Q: What does hybrid DFT (HSE06) give for Mg3Zn5S3O2SeTe2 (space group Pmm2) (remark: doubtful: it includes the strain energy of another functional's geometry)?
A: The mixing enthalpy with respect to Pmm2 Zn8S3O2SeTe2 and Pmm2 Mg8S3O2SeTe2 is -23.22 meV/atom.